Simulation summary

| formula | space group | case | method | remark | nearest-neighbour Au–Te distance, charge state -2 [Å] | off-centre displacement of the Au atom at charge -2 [Å] |
|---|---|---|---|---|---|---|
| BiSbTe3 | P2/m | substitutional Au on the Bi site, alloy with an ordered atomic arrangement | hybrid DFT (HSE06) | this charge state isn't settled | 2.66 | 1.28 |